Calculated properties

Compound, Space group, System, Functional, Remark, Result, expt.
rhombohedral TiSe2 (titanium diselenide), R-3m, under 4 GPa pressure, r²SCAN+D3(BJ), -, unit-cell edge length a 3.467 Å; cell parameter along the c axis 18.79 Å; ρ 5.243 g cm⁻³; mean NN distance 2.518 Å; shortest Se–X distance (X in the first shell) 2.518 Å; maximum first-shell bond length around selenium 2.518 Å, "TiSe2 (hexagonal, P-3m1) at ambient pressure: density = 5.26 g/cm³"
Zr6CrAs2, P-62m, at 20 GPa, r²SCAN, -, V/N 17.3 Å³ per atom, -
BaAl4, I4/mmm, "+1.5% biaxial strain in the (001) plane, other dimensions held", PBEsol, -, lowest Γ-point phonon frequency excluding acoustic modes (imaginary reported as negative) 71.65 cm-1, -
tetragonal CuNa5O2Te, P4/mmm, -, PBEsol, -, m_e* 0.47 mₑ, -
tetragonal GaCd2LiS4, I-42m, -, r²SCAN, -, V/N 22.7 Å³ per atom, -
hexagonal Cu6PdGe, P-6m2, -, RPA@r²SCAN, -, formation energy per atom -0.08 eV per atom, -
hexagonal Cu4CoSr, P-6m2, -, PET-OMat-S (machine-learned potential), -, lowest Γ-point phonon frequency excluding acoustic modes (imaginary reported as negative) 91.07 cm-1, -
CuSc4MnSe8, R3m, -, PET-OMat-S (machine-learned potential), -, single-crystal elastic constant C44 11.88 GPa; Poisson's ratio ν_H in the Hill approximation 0.383; aggregate compressional wave velocity V_P 4.161 km s⁻¹; transverse sound velocity v_t of the polycrystalline aggregate 1.810 km s⁻¹; Debye temperature Θ_D from the average sound velocity 210.7 K, -
I, I4/mmm, at 6 GPa, r²SCAN+D3(BJ), -, average DOS within approximately ±0.2 eV of the Fermi level 0.427 states/eV per atom; Fermi velocity averaged over the Fermi surface 13.83 10⁵ m/s, -
tetragonal CBrN, P4/nmm, -, AFQMC, -, cohesive energy (E_coh) 4.104 eV per atom, -
trigonal W2AlTlO8, P-3m1, -, r²SCAN, doubtful: two programs disagree under PBEsol, imaginary part of the refractive index at 193 nm 1.060, -
triclinic C9Cl5N, P-1, -, rVV10, -, incompressibility 15 GPa, -
tetragonal AlSnMg6, P4/mmm, -, PBEsol+D3(BJ), doubtful: it includes the strain energy of another functional's geometry, formation energy per atom -0.09 eV per atom, -
cubic W5V3, Im-3m, uniaxial strain ∥ [111]: -1.2%, MS-B86bl, -, average DOS within approximately ±0.2 eV of the Fermi level 0.546 states/eV per atom, -
rhombohedral Ga5N2PSb2, R3m, -, r²SCAN, -, average DOS within approximately ±0.2 eV of the Fermi level 0.131 states/eV per atom, -
orthorhombic Pt3Te2, Cmcm, -, rSCAN, doubtful: it includes the strain energy of another functional's geometry, formation energy per atom -0.07 eV per atom, -